Simulation summary

* Th2CP (No. 166): phonons alone in r²SCAN, at 300 K electron mean free path λ at 300 K (r2SCAN) 4.0 nm
* intermetallic Pt2CuIn (No. 139): phonons alone in r²SCAN, at 300 K electron mean free path λ at 300 K (r2SCAN) 30.3 nm
* Sn4As3 (tin arsenide) (No. 166): phonons alone in r²SCAN, at 300 K electron mean free path λ at 300 K (r2SCAN) 9.3 nm
* Th2RuN3 (thorium ruthenium nitride) (No. 71): phonons alone in r²SCAN, at 300 K electron mean free path λ at 300 K (r2SCAN) 10.7 nm
* intermetallic LiMg4In (No. 38): phonons alone in r²SCAN, at 300 K electron mean free path λ at 300 K (r2SCAN) 17.5 nm
* Ti2GeC MAX phase (No. 194): phonons alone in r²SCAN, at 300 K electron mean free path λ at 300 K (r2SCAN) 7.5 nm
* MgNbB4 (magnesium niobium boride) (No. 71): phonons alone in r²SCAN, at 300 K electron mean free path λ at 300 K (r2SCAN) 14.3 nm
* zirconium sulfocarbide MAX phase: phonons alone in r²SCAN, at 300 K electron mean free path λ at 300 K (r2SCAN) 19.7 nm
* SrAuSi (P-6m2): phonons alone in r²SCAN, at 300 K electron mean free path λ at 300 K (r2SCAN) 6.7 nm
* PtAlO2 (platinum aluminum oxide) (No. 166): phonons alone in r²SCAN, at 300 K electron mean free path λ at 300 K (r2SCAN) 44.8 nm
* ScBe2P2 (scandium beryllium phosphide) (No. 164): phonons alone in r²SCAN, at 300 K electron mean free path λ at 300 K (r2SCAN) 8.7 nm
* B20 GaPt: phonons alone in r²SCAN, at 300 K electron mean free path λ at 300 K (r2SCAN) 10.3 nm
* Co2NiSi6 (P-3m1): phonons alone in r²SCAN, at 300 K electron mean free path λ at 300 K (r2SCAN) 16.8 nm
* intermetallic Re3Os (No. 194): phonons alone in r²SCAN, at 300 K electron mean free path λ at 300 K (r2SCAN) 5.4 nm
* intermetallic TiVW4 (No. 123): phonons alone in r²SCAN, at 300 K electron mean free path λ at 300 K (r2SCAN) 9.5 nm
* intermetallic ZrBe5 (No. 191): phonons alone in r²SCAN, at 300 K electron mean free path λ at 300 K (r2SCAN) 9.5 nm
* Li3PbSn2 (P4/mmm): phonons alone in r²SCAN, at 300 K electron mean free path λ at 300 K (r2SCAN) 8.6 nm
* intermetallic ScHfOs2 (No. 225): phonons alone in r²SCAN, at 300 K electron mean free path λ at 300 K (r2SCAN) 19.7 nm
* LiOs2Be7Si2 (lithium osmium beryllium silicide) (No. 156): phonons alone in r²SCAN, at 300 K electron mean free path λ at 300 K (r2SCAN) 6.7 nm
* Pd5InAs (palladium indium arsenide) (No. 123): phonons alone in r²SCAN, at 300 K electron mean free path λ at 300 K (r2SCAN) 28.9 nm
* intermetallic PdAu2Cd (No. 123): phonons alone in r²SCAN, at 300 K electron mean free path λ at 300 K (r2SCAN) 35.2 nm
* intermetallic CoNiBe2 (No. 225): phonons alone in r²SCAN, at 300 K electron mean free path λ at 300 K (r2SCAN) 26.0 nm
* intermetallic ScAg2 (No. 139): phonons alone in r²SCAN, at 300 K electron mean free path λ at 300 K (r2SCAN) 19.0 nm
* 211 MAX phase vanadium aluminium carbide: phonons alone in r²SCAN, at 300 K electron mean free path λ at 300 K (r2SCAN) 7.0 nm
* NaTaWB6 (sodium tantalum tungsten boride) (No. 160): phonons alone in r²SCAN, at 300 K electron mean free path λ at 300 K (r2SCAN) 24.2 nm
* Li2Pt2H3 (Pmmm): phonons alone in r²SCAN, at 300 K electron mean free path λ at 300 K (r2SCAN) 29.8 nm
* ThMo2B6 (thorium molybdenum boride) (No. 71): phonons alone in r²SCAN, at 300 K electron mean free path λ at 300 K (r2SCAN) 16.1 nm
* intermetallic Y2RhAl (No. 225): phonons alone in r²SCAN, at 300 K electron mean free path λ at 300 K (r2SCAN) 5.0 nm
* KCo2P2 (potassium cobalt phosphide) (No. 139): phonons alone in r²SCAN, at 300 K electron mean free path λ at 300 K (r2SCAN) 13.3 nm
* RbRu2P2 (I4/mmm): phonons alone in r²SCAN, at 300 K electron mean free path λ at 300 K (r2SCAN) 10.1 nm
* intermetallic CaGa2 (No. 74): phonons alone in r²SCAN, at 300 K electron mean free path λ at 300 K (r2SCAN) 10.3 nm
* LiCu2Ge (lithium copper germanide) (No. 225): phonons alone in r²SCAN, at 300 K electron mean free path λ at 300 K (r2SCAN) 14.2 nm